Calculated properties

- hydroxylated low-quartz SiO₂(0001) with 9.7 geminal Si-OH per nm², etch step (*O)2SiF2 + HF(g) → (*O)SiF3 + *OH (HF breaking the Si-O back bond, with a neighbouring group of the surface as the proton's relay), 1.44 nm^2 surface supercell: ωB97M-V//r2SCAN+rVV10 (remark: r2SCAN+rVV10 missed its lab check on barriers; a higher saddle may lie on the way; the saddle covers only a later part of the step; the saddle covers only part of the step) Ea,rev 0.59 eV
- otherwise H-saturated Si(001)(2×1), reaction SiCl3* + H* → SiCl2* + HCl(g) (elimination from an adsorbed fragment; the group's Cl leaves with the other site's H) at neighbouring atoms of two dimers in one row (Si-SiCl3 and Si-H), periodic surface cell, 2.36 nm²: r2SCAN+rVV10 (remark: not checked against measurements; a lower path may exist; the path's product lies well above the lowest) reverse barrier from the adsorbed products 0.07 eV, ΔE‡_overall, largest rise from any state to a subsequent one, desorption step included 3.47 eV
- three-coordinated Si dangling-bond site (all three neighbours Si) near the interface of HfO₂/SiO₂ on a Si(001) substrate, 0.4 Å into the Si from interface 1, the upper (001) face of Si against SiO2, total charge +1, reaction: Si-H + H on an anion → bare Si + H2: DFT (r2SCAN) (remark: one path at one site in one model; the products have a lower arrangement; the same calculation in HSE06 missed its lab check) activation energy of the reverse reaction 0.84 eV
- a Si dangling bond (backed by three C) near the interface of SiO2 on 4H-SiC(11-20), 0.8 Å into the 4H-SiC from interface 2, total charge +1, reaction: Si-H + H in a bond of the channel → bare Si + H2: DFT (r2SCAN) (remark: one path at one site in one model; an end point may not be fully relaxed; a higher saddle may be missing; more than one step, with one saddle converged; the same calculation in HSE06 missed its lab check) activation energy of the reverse reaction 1.18 eV